The reaction H* + H* → H2(g) (recombinative desorption) at neighbouring atoms of two dimers in one row (Si-H and Si-H) on otherwise clean Si0.5Ge0.5(001)-2×1 (2.46 nm² cell) was studied in r²SCAN+rVV10 (remark: one random arrangement of the alloy), where its transition-state interatomic distance of the H–H bond made in the reaction equals 0.88 Å, its TS bond length of the shorter of the two Si–H bonds that are cleaved equals 1.95 Å, its R(Si-H) in the transition-state geometry, longer of the two bonds broken equals 2.05 Å and its lower bound on the TS imaginary frequency equals 264 1/cm. Within r²SCAN+rVV10, the reaction H* + H* → H2(g) (recombinative desorption) at two bonded surface atoms (Ga-H and N-H) on otherwise bare GaN(10-10) surface under +3.0% biaxial strain (slab model with a 1.40 nm² lateral cell) is found to have a transition-state interatomic distance of the H–H bond made in the reaction of 0.93 Å, a TS bond length of the Ga–H bond that is cleaved of 1.89 Å, a TS bond length of the N–H bond that is cleaved of 1.56 Å and a lower bound on the TS imaginary frequency of 1143 1/cm. Within r²SCAN+rVV10, the reaction H* + H* → H2(g) (recombinative desorption) at facing atoms of two dimer rows (Si-H and Si-H) on H-covered Si(001)-2×1 (2.36 nm² cell) is found to have a transition-state interatomic distance of the H–H bond made in the reaction of 0.92 Å, a TS bond length of the shorter of the two Si–H bonds that are cleaved of 2.07 Å, a R(Si-H) in the transition-state geometry, longer of the two bonds broken of 2.07 Å and a lower bound on the TS imaginary frequency of 661 1/cm. The reaction H* + H* → H2(g) (recombinative desorption) at two neighbouring atoms of a step's edge (Si-H and Si-H) on H-terminated 4H-SiC(000-1) with bilayer steps (slab model with a 2.62 nm² lateral cell) was studied in r²SCAN+rVV10, where its transition-state interatomic distance of the H–H bond made in the reaction equals 0.78 Å, its TS bond length of the shorter of the two Si–H bonds that are cleaved equals 2.47 Å, its R(Si-H) in the transition-state geometry, longer of the two bonds broken equals 2.50 Å and its lower bound on the TS imaginary frequency equals 328 1/cm.